Calculated properties

r2SCAN+rVV10 predicts that the reaction [C2H3O2]* + Hf(NMe2)4 → NMe2* + [C2H3O2]Hf(NMe2)3* (Hf(NMe2)4 = tetrakis(dimethylamido)hafnium) at a full inhibitor layer of acetic acid (bound by AcOH + OH* → C2H3O2* + H2O; 5.7 per nm²) on wurtzite CoO(0001) with 5.7 bridging OH per nm² (a model of cobalt's native oxide) (1.40 nm² cell) (remark: not checked against measurements) has a reaction energy before product desorption, relative to the separated reactants of 0.05 eV.
RPBE//rev-vdW-DF2 gives the elementary step CHOH* → CH* + OH* on CoSi(100) with mixed Co/Si termination (remark: not checked against measurements) an energy change of the surface reaction, each species adsorbed on its own of -0.91 eV.
RPBE//r2SCAN+rVV10 gives the etch step (*O)2(*SiH)SiH + H(g) → (*O)(*SiH)SiH2 + *O• (H• breaking the Si-O back bond, from the Si side; O inserted in two of its back bonds) on dimer-reconstructed Si(100)-(2×1) surface with each dimer atom capped by one H (1.18 nm² cell) (remark: not checked against measurements; other bonds change too) a reaction energy ΔE_r from the isolated reactants to the product of -1.58 eV.
r2SCAN+rVV10//rev-vdW-DF2 predicts that the bond-breaking step MoOF* → MoF* + O* on nitrogen-precovered molybdenum (110), 7.1 N nm⁻² (1.12 nm² cell) (remark: this method puts whole depositions too far uphill; the layer rearranges into a higher form than its reference, and a lower one may exist) has an energy change of the surface reaction, each species adsorbed on its own of -0.59 eV.
r2SCAN+rVV10//rev-vdW-DF2 gives the reaction Mo(OH)* + H* → Mo* + H2O* on Si-terminated Mo5Si3(110) (remark: this method puts whole depositions too far uphill) an energy change of the surface reaction, each species adsorbed on its own of 1.82 eV.
rev-vdW-DF2//r2SCAN+rVV10 predicts that the reaction Ru(EtCp)2 → Ru(EtCp)* + EtCp* (Ru(EtCp)2 = bis(ethylcyclopentadienyl)ruthenium) on bare amorphous Al2O3 (1.11 nm² cell) (remark: not checked against measurements; one patch of a glass that a learned potential made) has a reaction energy before product desorption, relative to the separated reactants of 0.28 eV.
rev-vdW-DF2 predicts that the reaction Co(acac)3* → Co(acac)2* + acac* on Si-terminated CoSi2(111) (acac: acetylacetonate) (remark: this method puts whole depositions too far uphill) has an energy change of the surface reaction, each species adsorbed on its own of -1.29 eV.
HSE06-D3(BJ)//r2SCAN+rVV10 predicts that the reaction O-H* + HfCl4 → O-HfCl3* + HCl on a-TiO₂ with a surface OH coverage of 4.1 per nm² (1.46 nm² cell) (remark: not checked against measurements; one patch of a glass that a learned potential made) has a reaction energy before product desorption, relative to the separated reactants of -1.86 eV, a reaction energy between isolated reactants and isolated products of -1.35 eV and a desorption energy of the gaseous by-product of 0.50 eV.
r2SCAN+rVV10 gives the reaction O-[C4H12NSi]* + Ru(EtCp)(dmpd) → O-Ru(EtCp)* + [C4H12NSi]dmpd (Ru(EtCp)(dmpd) = (2,4-dimethylpentadienyl)(ethylcyclopentadienyl)ruthenium) at a full inhibitor layer of bis(dimethylamino)dimethylsilane (bound by SiMe2(NMe2)2 + H* → SiC4H12N* + C2H7N; 0.7 per nm²) on methylated a-SiO₂ representing SiOCH, with surface densities of 2.8 nm⁻² for Si-CH₃ and 1.4 nm⁻² for OH (1.45 nm² cell) (remark: not checked against measurements; one patch of a glass that a learned potential made; the slab may have a lower form) a reaction energy before product desorption, relative to the separated reactants of 0.88 eV and a reaction energy between isolated reactants and isolated products of 2.95 eV.
optB88-vdW//r2SCAN+rVV10 predicts that the reaction C2H2N3* + H* → triazole at a full inhibitor layer of 1,2,4-triazole (bound by triazole + NH2* → C2H2N3* + NH3; 3.4 per nm²) on amorphous Si₃N₄ with surface densities of 4.3 NH₂ and 4.3 NH per nm² (1.16 nm² cell) (remark: r2SCAN+rVV10 missed its lab check on layers' densities and losses; its edge-sharing tetrahedra may be unusually reactive; one patch of a glass that a learned potential made; the slab has a lower form) has a ΔE_r (products adsorbed on the surface) of 1.70 eV, an energy change of reaction, with the gaseous product released from the surface of 3.67 eV and a desorption energy of the gaseous by-product of 1.97 eV.
r2SCAN+rVV10//rev-vdW-DF2 predicts that the reaction ZnCl* → Zn* + Cl* on Ir(111) (remark: this method puts whole depositions too far uphill) has an energy change of the surface reaction, each species adsorbed on its own of 0.19 eV.
rev-vdW-DF2//r2SCAN+rVV10 gives the reaction HfCl3* → HfCl2* + Cl* (further dissociation; following HfCl4 → HfCl3* + Cl*; the grafted Hf is bonded to one N of the surface) on bare TiN film surface, (100) orientation (1.16 nm² cell) (remark: not checked against measurements; its electronic state is in doubt) an energy of the products relative to the reactants of 0.96 eV and a ΔE_r to the product at the lowest-energy site found of 0.80 eV.
rev-vdW-DF2//r2SCAN+rVV10 predicts that the reaction HfCp2Cl2 → Hf(C5H5)2Cl* + Cl* (HfCp2Cl2 = dichlorobis(cyclopentadienyl)hafnium) at a full inhibitor layer of acetylacetone (enol) (bound by Hacac → C5H7O2* + ½ H2; 2.5 per nm²) on bare ruthenium(0001) (1.57 nm² cell) (remark: not checked against measurements; other bonds change too; the inhibitors move aside, over an unknown barrier) has a reaction energy before product desorption, relative to the separated reactants of -0.49 eV.
r2SCAN+rVV10 predicts that the reaction Si-H* + PCl3 → Si-Cl* + PHCl2 on H-terminated Si₀.₅Ge₀.₅(100)-(2×1) (one H per dimer atom) (1.22 nm² cell) (remark: not checked against measurements; one random arrangement of the alloy) has a reaction energy before product desorption, relative to the separated reactants of -0.90 eV, a reaction energy between isolated reactants and isolated products of -0.59 eV and a desorption energy of the gaseous by-product of 0.30 eV.
optB88-vdW//rev-vdW-DF2 predicts that *SiClCH₃ → *SiCH₃ + *Cl over Cu(111) (remark: not checked against measurements) has an energy change of the surface reaction, each species adsorbed on its own of 0.02 eV.
rev-vdW-DF2 gives the reaction H2* → 2 H* on Si-terminated tetragonal MoSi2(112) precovered with 14.5 O per nm² (1.24 nm² cell) (remark: not checked against measurements; the surface itself rearranges; the layer has a lower arrangement that the search missed; may include a further rebuilding of the surface) an energy change of the surface reaction, each species adsorbed on its own of -1.08 eV.